Computed values

Task: estimate the r2SCAN result for Gd2Y3S6 (C2/m, monoclinic).
Answer: nearest neighbours (Y–S) 2.74 Å and nearest neighbours (Gd–S) 2.77 Å

Q: What does r2SCAN+rVV10 give for C5H4INO (Pna2_1, orthorhombic)?
A: The nearest neighbours (H–O) is 1.02 Å, the nearest neighbours (C–H) is 1.08 Å, the nearest neighbours (C–N) is 1.32 Å, the nearest neighbours (C–O) is 1.33 Å and the nearest neighbours (C–I) is 2.11 Å.

Q: What does r2SCAN give for ScZnIn2 (Cmcm, orthorhombic)?
A: The nearest neighbours (In–In) is 3.00 Å, the nearest neighbours (Sc–In) is 3.00 Å and the nearest neighbours (Zn–In) is 3.02 Å.

Task: estimate the r2SCAN+rVV10 result for Cs3Al2As3 (P21/m).
Answer: nearest neighbours (Al–As) 2.45 Å and nearest neighbours (Cs–As) 3.50 Å

Task: estimate the r2SCAN result for AuIn6Sn2 (P-62m, hexagonal).
Answer: nearest neighbours (Au–In) 2.91 Å and nearest neighbours (In–Sn) 3.02 Å

Task: estimate the r2SCAN result for K2PdF8 (C2/m).
Answer: nearest neighbours (Pd–F) 1.86 Å, nearest neighbours (F–F) 1.92 Å and nearest neighbours (K–F) 2.64 Å

Q: What does r2SCAN give for NiPd14Pt (Amm2, orthorhombic)?
A: The nearest neighbours (Ni–Pd) is 2.72 Å, the nearest neighbours (Pd–Pd) is 2.73 Å and the nearest neighbours (Pd–Pt) is 2.73 Å.

Q: What does r2SCAN give for HfZrNbAu (P4mm, tetragonal)?
A: The nearest neighbours (Hf–Nb) is 2.92 Å, the nearest neighbours (Zr–Nb) is 2.93 Å and the nearest neighbours (Hf–Au) is 2.95 Å.